Simulation summary

AlAs in F4̄3m, in compression along [100], other stresses relaxed by r²SCAN → Al-As bond length (most elongated or least shortened bond) under a compressive strain of 22% 2.444 Å, Al-As bond length (most elongated or least shortened bond) under a compressive strain of 24% 2.447 Å, Al-As bond length (most elongated or least shortened bond) under a compressive strain of 26% 2.450 Å, Al-As bond length (most elongated or least shortened bond) under a compressive strain of 28% 2.454 Å, Al-As bond length (most elongated or least shortened bond) under a compressive strain of 30% 2.458 Å
Cl GB diffusion in fcc Cu (along the Σ3(111)[11̄0] STGB) by GGA-PBEsol (remark: the same calculation in r2SCAN missed its lab check) → activation enthalpy of diffusion in the [11̄0] direction, including any defect formation enthalpy 1.53 eV, activation enthalpy of diffusion in the [112̄] direction, including any defect formation enthalpy 1.53 eV, change in diffusion activation energy from bulk to boundary (direction of lowest activation energy) -0.07 eV, segregation-corrected activation energy difference, Qgb + E_seg − Q_bulk (easiest direction) -0.06 eV
gaseous CdI2, name: cadmium diiodide by binary-encounter-Bethe (BEB) theory on G0W0 levels//ωB97X-D3(BJ) (remark: this method missed its lab check) → maximum total electron-impact ionization cross section 15.2 Å²
Au in Fm3̄m, Co diffusing by the vacancy mechanism, on Au's site, paired with a vacancy of Au by PBEsol on r²SCAN geometries (remark: not checked against measurements) → barrier to long-range 3D migration 0.91 eV, highest transition-state energy among the impurity hops, referenced to the ground-state impurity–vacancy complex 0.91 eV, solute–vacancy binding energy (positive = attractive) 0.03 eV
clean (100) surface of Si₀.₅Ge₀.₅ with a p(2×2) arrangement of buckled dimers, one impact of a neutral 15 eV Ar atom, incident along the normal, on a line that passes 0.80 Å from Ge at the top and 1.81 Å from Ge 1.5 Å below the top, slab at 0 K by r²SCAN molecular dynamics (remark: one trajectory, not a mean) → maximum depth d_max of Ar below the topmost host atom (negative above it) -0.51 Å, minimum projectile–Ge separation during the impact 1.73 Å, minimum projectile–Si separation during the impact 2.12 Å, maximum E_recoil over all Si atoms of the slab 1.64 eV, maximum E_recoil over all Ge atoms of the slab 7.73 eV
amorphous oxide with a metal composition of In:Ga:Zn = 1:4:1, Ga atom (bonded to 5 O; 3.77 Å from the defect) at an O vacancy (charge +2; the missing O was bonded to 2 Ga and 1 Zn; nearest metals Ga at 1.6 Å, Ga at 2.4 Å, Zn at 2.7 Å, Ga at 3.0 Å and Ga at 3.5 Å) by HSE06 on r²SCAN geometries (remark: such values missed their lab check; a learned potential made the glass; includes a lasting rearrangement of the glass) → gallium-71 quadrupolar coupling C_Q -12.0 MHz
GeSe₂ (amorphous), one CH4 molecule, at one cell's bottleneck, in a ring of 10 Ge and 10 Se atoms, centred 2.56 Å from the nearest atom of the undisturbed glass, closest contact H to Se 2.61 Å by transition-state theory on r²SCAN+rVV10 (remark: not checked against measurements; a learned potential made the glass; uncertain by an order of magnitude or more; a real film may be far more permeable) → cell-specific log10 permeability (mol/(m s Pa), dilute gas, T = 25 °C) -24.9, cell-specific log10 permeability (mol/(m s Pa), dilute gas, T = 200 °C) -21.2, cell-specific log10 permeability (mol/(m s Pa), dilute gas, T = 400 °C) -19.2
short-circuited Ru(0001)/HfO₂(111)/Ru(0001) capacitor with a polar Pca2_1 film, 6 cation planes thick, hcp Ru strained to fit the film, abrupt single-domain model, polarization counted from cubic fluorite, with 1/2 O removed and 1/2 F added for each outermost cation at its top interface, polarized away from the top interface by TASK on r²SCAN+rVV10 geometries (remark: not checked against measurements) → out-of-plane E-field in the film (negative if depolarizing) 3.5 MV/cm
clean 2×1-reconstructed Si(001), reaction GeH3SiH3(g) → GeH2SiH3* + H* (dissociative adsorption) at neighbouring atoms of two dimers in one row (bare Si and bare Si), 2.36 nm² cell by transition-state theory on r²SCAN+rVV10 (remark: this method missed its lab check on barriers) → decadic logarithm of the unimolecular rate constant (s⁻¹) for reaction of the adsorbed complex at 800 °C 10.7, decadic logarithm of the unimolecular rate constant (s⁻¹) for reaction of the adsorbed complex at 1000 °C 10.9
a-InGaZnO₄ with OH coverage of 6.9 nm⁻², surface O atom (bonded to Ga and In, and to Sn of the adsorbate; 0.4 Å below the adsorbate-free surface's top heavy atom) beside the adsorbed product of the step O-Sn(iPr)(NMe2)2* + H2O → O-Sn(iPr)(NMe2)(OH)* + HNMe2 (earlier: Sn(iPr)(NMe2)3 binds at O-H and loses NMe2 as HNMe2), coverage 0.86 per nm² by r²SCAN+rVV10 (remark: one small patch, and a learned potential made the glass; the surface is metastable, as it has a lower form; the product may have lower forms) → oxygen–gallium bond length 1.94 Å, oxygen–indium bond length 2.06 Å, distance from surface O to the bonded Sn atom of the adsorbate 2.09 Å
tetragonal rutile SnO₂, Zn(Sn) defect, charge -1, spin 1/2, about Cs symmetry, nucleus: Sn with 6 O at 2.00 to 2.13 Å, 2.13 Å from the atom with the most spin by DD-PBE0 on HSE06 geometries → N↑ − N↓ in the atom's Voronoi cell -0.006 electrons
Ti2AlN in P63/mmc, Sc on Al's site by RPBE on r²SCAN geometries (remark: not checked against measurements) → defect formation energy of dissolved Sc, chemical potentials fixed by bulk Sc and bulk Al 1.16 eV
decomposition of MoOCl₄* to MoCl₄* + O* over silicon-terminated Mo₃Si(110) with preadsorbed hydrogen (14.8 atoms/nm²), 1.35 nm² cell by r²SCAN+rVV10//rev-vdW-DF2 (remark: the same calculation in rev-vdW-DF2 missed its lab check on clean surfaces' barriers; the saddle has no imaginary mode on a rigid slab; the layer rearranges into a higher form than its reference, and a lower one may exist; the saddle is mainly another motion than the bond's breaking) → ΔΔE_TS (covered − clean, each vs. gas phase) 0.47 eV
amorphous In-Ga-Zn oxide (In:Ga:Zn = 4:1:1), In atom (neighbours O at 2.18, 2.19, 2.30, 2.37 and 2.45 Å; H at 1.72 Å; nearest metal Ga at 3.10 Å; 1.72 Å from the defect) at an O vacancy with one H 3.2 Å away (charge -1; as H on metal; the missing O was bonded to 2 In, 1 Ga and 1 Zn; the metals nearest to the vacant site are Ga at 1.5 Å, In at 1.9 Å, In at 2.1 Å, Ga at 3.7 Å and In at 3.8 Å) by r²SCAN ΔSCF (remark: not checked against measurements; a learned potential made the glass; it may ionize in a larger cell; metals trap two of the electrons, and in HSE06 such forms are almost never as stable as charge +1; includes a lasting rearrangement of the glass; without the cell's charged background, about 0.2 eV higher per unit of positive charge) → In 3d binding energy relative to the average for indium in the defect-free film 0.04 eV
thermal ALD of MoSi2 on Si-terminated hexagonal MoSi2(10-11) from Mo((CH3)3CN)2(N(CH3)2)2, then Si3H8, doses: 10 Pa for 2 s then 100 Pa for 10 s, with 5 s purges by a mean-field microkinetic model on rev-vdW-DF2 (worse than guessing on published processes) (remark: this model missed its lab check; growth from the precursor alone may be false; the model has no sink for the precursor's carbon, so any that stays limits growth; saturation is unsure, as dense layers rebuild the surface; no growth of MoSi2, with solid Si3N4 favoured; that may be false, as this functional puts deposition too far uphill; not yet steady) → net Mo growth per cycle at 100 °C 0.014 atoms/nm², net Si growth per cycle at 100 °C 0.00 atoms/nm²
diamond-cubic Ge, C(Ge)–In(Ge) pair, at the measured lattice, charge -1, atom: Ge with 1 C at 2.05 Å and 3 Ge at 2.48 to 2.51 Å, 2.1 Å from the defect by HSE06 ΔSCF on r²SCAN geometries (remark: such values missed their lab check; one k-point can split like atoms by about 0.3 eV) → ΔBE(Ge 2p) vs. defect-free bulk 0.12 eV
α-SiO₂ (quartz) (101̄0) with 7.6 vicinal Si–OH per nm², etch step (*O)2SiF2 + HF(g) → (*O)SiF3 + *OH (HF breaking the Si-O back bond; once the site has reacted with 1 HF), 1.31 nm² cell by transition-state theory on HSE06-D3(BJ)//r²SCAN+rVV10 (remark: r2SCAN+rVV10 missed its lab check on barriers) → decadic logarithm of the barrier-crossing frequency per vacant site in s⁻¹ from the gas at 1 Torr and 250 °C -6.7, decadic logarithm of the barrier-crossing frequency per vacant site in s⁻¹ from the gas at 1 Torr and 600 °C -3.0, decadic logarithm of the barrier-crossing rate constant in s⁻¹ from the adsorbed state at 25 °C -14.5, decadic logarithm of the barrier-crossing rate constant in s⁻¹ from the adsorbed state at 250 °C -3.0, decadic logarithm of the barrier-crossing rate constant in s⁻¹ from the adsorbed state at 600 °C 3.2
bare Ta(110), surface Ta atom (bonded to 2 H and 10 Ta, and to C and Si of the adsorbate; 0.2 Å above the adsorbate-free surface's top heavy atom) beside reacted SiHMe3 (split into C3H9Si (on Ta) and H (on Ta)), coverage 0.81 per nm² by PBEsol ΔSCF on r²SCAN+rVV10 geometries (remark: its lab check passed, but had no case like this; other products may be lower) → EB(Ta 4f7/2) (EF = 0, calibrated to one experimental line) 22.24 eV, Ta 4f7/2 BE shift from the substrate signal 0.67 eV
reaction Mo((CH3)3CN)2Cl2* → Mo((CH3)3CN)Cl2* + (CH3)3CN* on Mo(110) precovered with 9.1 CO per nm², 1.75 nm² cell by rev-vdW-DF2 (remark: this method missed its lab check on clean surfaces' barriers; the surface itself rearranges; the layer rearranges into a higher form than its reference, and a lower one may exist; it may split as it lands; a ligand has nearly left the adsorbed molecule; the barrier may be far too high, as the path may not begin at the reactant's lowest pose; only an estimate, as no saddle converged) → Ea from the adsorbed reactant 1.50 eV
bare monoclinic WO3(001), reaction WF6 → WF5* + F* (dissociative adsorption), 1.08 nm² cell by ωB97M-V//r²SCAN+rVV10 (remark: not checked against measurements) → pre-reaction adsorption energy, negative when bound -0.64 eV, reaction energy from separated reactants to product -0.46 eV, reaction energy at the most stable site found, from separated reactants to product -0.81 eV
near-interface oxygen vacancy in a-Y₂O₃/a-SiO₂, 3.0 Å into the amorphous SiO2 from interface 1, at a site bonded to 2 Si by TASK (remark: one site in one model; shallow levels aren't counted; a nearby site is lower; a lower state of another sort isn't counted; includes a wider rearrangement of the stack) → stable charge state at the a-Y₂O₃ VBM 2 e, stable charge state with the Fermi level at the conduction band minimum of a-Y₂O₃ 0.00 e
amorphous In-Zn oxide (In:Zn = 1:1), Zn atom (bonded to 4 O; 2.99 Å from the defect) at an O vacancy (charge 0; the missing O was bonded to 2 In and 2 Zn; nearest metals In at 1.4 Å, Zn at 1.7 Å, In at 2.6 Å, Zn at 2.7 Å and Zn at 3.0 Å) by LAK on r²SCAN geometries (remark: such values missed their lab check; a learned potential made the glass; it may ionize in a larger cell) → C_Q(⁶⁷Zn) 19.3 MHz
B at a Si site of the coincidence interface joining the (110) face of tetragonal MoSi₂ to the (110) face of bcc Ta, one solute atom per 1.06 nm², matched at 3:7 surface cells, rotated by 24.7°, Ta strained by 1.4% and -3.1% by r²SCAN (remark: not checked against measurements; an idealized interface, with no sites tried inside the Ta; the solute relaxes over 1 Å off that site) → ΔE_seg for the lowest-energy segregation site, bulk MoSi₂ substitutional reference (negative = attractive) -0.23 eV
formation of Rh(CO)₄ and HCl from RhH(CO)₄ and a free Cl atom via gas-phase abstraction by CCSD(T)//ωB97X-D3(BJ) (remark: the same calculation in ωB97M-V missed its lab check on activation energies; its basis overbinds saddles with such heavy atoms, so the barrier is probably too low) → activation enthalpy ΔH‡ at 298 K for the doublet pathway from isolated reactants -56.4 kJ/mol